mBEEF predicts that NaClF in I4/mmm (+1.6% biaxial strain in the (110) plane) has a mean electron effective mass of 1.23 electron masses.